DFT results

1. Sn2W8Se13S16 [P-1, #2]: r2SCAN+rVV10 shear modulus G 17 GPa, E 45 GPa
2. Pd20Te7 [R-3]: r2SCAN shear modulus G 23 GPa, E 66 GPa